First-principles data

At the LAK on r²SCAN geometries level, a Zn atom (bonded to 4 O at 1.87 to 2.23 Å) in a-InGaZnO4 (low density, 5.24 g/cc) (defect-free, melt-quenched sample 7) (remark: such values missed their lab check; a learned potential made the glass) shows a quadrupole coupling C_Q of ⁶⁷Zn of -32.0 MHz.